## In3/Pt(111), most stable flat-lying geometry
r²SCAN+rVV10 results
remark: the program warned about an electronic state
shortest In-In distance in the cluster: 3.44 Å
d_min to surface Pt: 2.69 Å
cluster charge by Bader (QTAIM) partitioning: 1.72 e
ms of the cluster (Hirshfeld, net): 0.0 Bohr magnetons
adhesion energy of the cluster to the support, without cluster relaxation energy (positive = attractive): 9.96 eV

## 6-atom indium nucleus on the clean TaC(100) surface, most stable flat-lying geometry
r²SCAN+rVV10 results
shortest In-In distance in the cluster: 3.14 Å
d_min to surface C: 2.38 Å
cluster charge by Bader (QTAIM) partitioning: 0.83 e
ms of the cluster (Hirshfeld, net): 0.0 Bohr magnetons
adhesion energy of the cluster to the support, without cluster relaxation energy (positive = attractive): 9.77 eV